DFT results

| crystal | case | theory | remark | forward barrier E_a,fwd, referenced to the adsorbed reactant [eV] |
|---|---|---|---|---|
| reaction Ru(C2H5)Cp(CO)2* → RuCp(CO)2* + C2H5* on Ru(0001) precovered with 7.5 NH per nm² | A = 1.59 nm² | RPBE//rev-vdW-DF2 | the reactant is unbound in this method, so this means little | 1.05 |
| elementary step MoO(OH)Cl2* + * → MoO2Cl2* + H* on Mo(321) | - | RPBE//rev-vdW-DF2 | - | 0.89 |
| the reaction CH3N(CH)CH3* → CH3N(CH)CH2* + H* on Ir(111) | - | optB88-vdW//rev-vdW-DF2 | the same calculation in rev-vdW-DF2 missed its lab check | 0.96 |
| Zn(C2H5)(ads) → Zn(ads) + C2H5(ads) on Rh(111) | - | rev-vdW-DF2 | this method missed its lab check | 0.45 |